First-principles data

* Ti3Pd7 in C2/m, (310) surface: r²SCAN E_surf 1.88 J/m²
* rhombohedral LaGaO3, (12-32) facet: r²SCAN E_surf 1.24 J/m²
* Cu2ZnSiSeS3 in Pc, (230) surface: r²SCAN (remark: may be polar) E_surf 0.47 J/m²
* B3 W4 in C2/m, (001) facet: r²SCAN E_surf 2.90 J/m²
* Ir3 Sn4 in Pnma, (011) facet: PBEsol E_surf 1.11 J/m²
* Au4 La1 in I4/mmm, (321) facet: r²SCAN E_surf 0.86 J/m²
* Ca2 In2 O5 in Pnma, (110) facet: r²SCAN E_surf 1.36 J/m²
* WC-type VN, (21-31) facet: PBEsol E_surf 3.67 J/m²
* huntite-type YGa3(BO3)4, (10-11) facet: r²SCAN E_surf 0.91 J/m²
* Fe13Ir3 in P4/mmm, (101) surface: r²SCAN E_surf 2.53 J/m²
* Ti4SiN2 in P63/mmc, (10-10) surface: r²SCAN E_surf 1.91 J/m²
* C3 Nb2 Ta1 in Immm, (010) facet: r²SCAN E_surf 1.61 J/m²